{"compound": "tetragonal zirconium indium germanide (Zr4InGe)", "space_group": "P4/mcc, no. 124", "method": "r²SCAN", "DOS within ~0.4 eV of EF [states/eV per atom]": 0.846}
{"compound": "Au13Ag3", "space_group": "Amm2", "system": "Li substituting for Ag (next to 2 Ag and 10 Au), 1 in 6", "method": "LDA", "remark": "doubtful", "DOS within ~0.4 eV of EF [states/eV per atom]": 0.268}
{"compound": "La2AuSb4", "space_group": "P-4m2", "method": "vdW-DF-C09", "DOS within ~0.4 eV of EF [states/eV per atom]": 0.450}
{"compound": "La2SnGe2", "space_group": "P4/mbm", "system": "Sb substituting for Sn, 1 in 6", "method": "GGA-PBEsol", "DOS within ~0.4 eV of EF [states/eV per atom]": 0.463}
{"compound": "monoclinic Sc5BiSb3Te", "space_group": "Cm, no. 8", "method": "GAM", "DOS within ~0.4 eV of EF [states/eV per atom]": 0.349}
{"compound": "trigonal vanadium molybdenum nitride (V3Mo5N8)", "space_group": "P-3m1, no. 164", "system": "neutral point defect Va_Mo (site 3 of 3), supercell of 32 atoms", "method": "AM05", "DOS within ~0.4 eV of EF [states/eV per atom]": 0.475}
{"compound": "rock-salt indium monotelluride", "system": "point defect Pb_In, 1 out of 16", "method": "HSE", "DOS within ~0.4 eV of EF [states/eV per atom]": 0.396}
{"compound": "tetragonal intermetallic Hf9InGa26", "space_group": "I-4m2, no. 119", "method": "HSE", "DOS within ~0.4 eV of EF [states/eV per atom]": 0.218}
{"compound": "tetragonal calcium nickel nitride (CaNiN)", "space_group": "P42/mmc, no. 131", "system": "point defect Co_Ni, 1 out of 8", "method": "GGA-PBEsol", "DOS within ~0.4 eV of EF [states/eV per atom]": 0.480, "spin polarisation of the electronic states near the Fermi level [%]": -1.24, "highest spin magnetic moment among all atomic sites [μ_B]": 0.510}
{"compound": "tetragonal intermetallic CaV2Ga4", "space_group": "I4/mmm, no. 139", "method": "GGA-PBEsol", "DOS within ~0.4 eV of EF [states/eV per atom]": 0.691}
{"compound": "trigonal ordered Sc4.5Al1.5N", "space_group": "P-3m1, no. 164", "system": "point defect Cd_Al (site 2 of 2), 1 out of 6", "method": "LDA", "DOS within ~0.4 eV of EF [states/eV per atom]": 0.749}
{"compound": "orthorhombic hafnium ruthenium germanide (Hf3Ru4Ge)", "space_group": "Pmmm, no. 47", "method": "r2SCAN+SOC", "DOS within ~0.4 eV of EF [states/eV per atom]": 0.228}
{"compound": "monoclinic intermetallic Co3PdNi6", "space_group": "P21/m, no. 11", "method": "r²SCAN", "DOS within ~0.4 eV of EF [states/eV per atom]": 0.972, "spin polarisation of the electronic states near the Fermi level [%]": -71.01, "highest spin magnetic moment among all atomic sites [μ_B]": 2.027}
{"compound": "cubic yttrium copper oxide (YCu6O8)", "space_group": "Fm-3m, no. 225", "method": "r²SCAN", "DOS within ~0.4 eV of EF [states/eV per atom]": 0.431}
{"compound": "Sc3RhIn3Sn2", "space_group": "P31m", "system": "neutral Rh-on-In antisite, 27-atom cell", "method": "AM05", "DOS within ~0.4 eV of EF [states/eV per atom]": 0.457}
{"compound": "Zr", "space_group": "Fm-3m", "system": "neutral B interstitial, 27-atom cell", "method": "HISS", "DOS within ~0.4 eV of EF [states/eV per atom]": 1.032}
{"compound": "orthorhombic tantalum vanadium germanide (TaV2Ge6)", "space_group": "C222, no. 21", "system": "point defect Hf_V, 1 out of 8", "method": "HSE", "DOS within ~0.4 eV of EF [states/eV per atom]": 0.317}
{"compound": "Ca8As5S", "space_group": "I-4", "method": "r2SCAN+rVV10", "DOS within ~0.4 eV of EF [states/eV per atom]": 0.470}
{"compound": "trigonal Nb2SiSTe", "space_group": "P3m1, no. 156", "method": "HSE06+D3(BJ)", "DOS within ~0.4 eV of EF [states/eV per atom]": 0.263}
{"compound": "orthorhombic manganese cobalt boride (MnCo3B2)", "space_group": "Fmm2, no. 42", "system": "neutral point defect Mn_Co (next to 4 B, 7 Co and 4 Mn), supercell of 36 atoms", "method": "HISS", "DOS within ~0.4 eV of EF [states/eV per atom]": 0.159, "spin polarisation of the electronic states near the Fermi level [%]": -1.88, "net spin magnetic moment per cell [μ_B]": 46.31, "highest spin magnetic moment among all atomic sites [μ_B]": 3.482}
{"compound": "rhombohedral hafnium tantalum carbide (HfTaC2)", "space_group": "R-3m, no. 166", "system": "neutral point defect H_i, supercell of 28 atoms", "method": "LAK", "DOS within ~0.4 eV of EF [states/eV per atom]": 0.241}
{"compound": "orthorhombic In6NPSb4", "space_group": "Pmm2, no. 25", "method": "r2SCAN+SOC", "DOS within ~0.4 eV of EF [states/eV per atom]": 0.094}
{"compound": "monoclinic thallium gold selenide (TlAuSe)", "space_group": "C2/m, no. 12", "method": "r2SCAN+rVV10+SOC", "remark": "doubtful: the average over energy may be far from the value at the Fermi level itself, and can even change the other way", "DOS within ~0.4 eV of EF [states/eV per atom]": 0.109}
{"compound": "triclinic Pd6Bi5AsSb2", "space_group": "P1, no. 1", "system": "dopants close together", "method": "GGA-PBEsol", "DOS within ~0.4 eV of EF [states/eV per atom]": 0.443}